Simulation summary

Task: estimate the r²SCAN on HSE06 geometries result for the Cu<sub>i</sub>-Lu<sub>Hf</sub> associate in monoclinic HfO<sub>2</sub> (charge -1, spin 1/2, about C1 symmetry, nucleus: O with 4 Hf at 2.11 to 2.30 Å, 2.87 Å from the atom with the most spin) (remark: this charge is never the stable one).
Answer: nuclear quadrupole coupling constant of ¹⁷O -0.49 MHz and Voronoi atomic spin population ρ 0.064 electrons